DFT results

Calculations on Pt2Si (space group I4/mmm) with DFT-r2SCAN yield a modulus of rigidity (G) of 76 GPa and a Young's modulus of elasticity of 205 GPa. With r2SCAN+U, from the elastic constants, we obtain for K4Cu3O2(BO3) (space group P21/m, No. 11) a v_L (polycrystal) of 4.02 km/s, a transverse elastic wave velocity v_t of the polycrystalline material of 2.02 km/s and a Debye characteristic temperature from elastic data of 254 K. Calculations on LiMgNb3O6 (space group P6322, No. 182) with DFT-r2SCAN yield a theoretical smallest valence-to-conduction band separation at the same k-point of 1.85 eV. With r2SCANh, of the electrons alone, at long wavelengths, we obtain for CaBiGaTiO6 (space group Pc) a Δn of 0.050 and a refraction index of 2.323.